a free-standing (100) film of 6 cation layers cut from polar orthorhombic (Pca21) ZrO2, polar axis c, with 2 HCl taken up on each face per 26 Å² cell by one-shot HSE06 on r2SCAN+rVV10 orbitals and geometries (remark: not checked against measurements; sensitive to the arrangement of H) => Δ(E_vac − E_VBM) relative to the bare film (bulk VBM, mean of the two faces) 1.05 eV
slab model of the orthorhombic Pca21 Hf0.5Zr0.5O2 (111) surface (free-standing, 5 cation layers), polar axis c, Hf and Zr in alternate planes, at +1.5% biaxial strain, with 1 × (OH⁻ added on the positive face and H⁺ added on the negative face) per 47 Å² cell by one-shot HSE06 on r2SCAN+rVV10 orbitals and geometries (remark: not checked against measurements; sensitive to the arrangement of H) => Δ(E_vac − E_VBM) relative to the bare film (bulk VBM, mean of the two faces) -0.63 eV
freestanding (111)-oriented monoclinic HfO2 (P21/c) thin film with a thickness of 5 cation layers, 4 HF adsorbed on each surface per 49 Å² cell by one-shot HSE06 on r2SCAN+rVV10 orbitals and geometries (remark: not checked against measurements; sensitive to the arrangement of H) => Δ(E_vac − E_VBM) relative to the bare film (bulk VBM, mean of the two faces) 0.48 eV